We ran DFT-r2SCAN on NaTiHg [P4/nmm] and found that its volume per atom is 22.9 Å³/atom.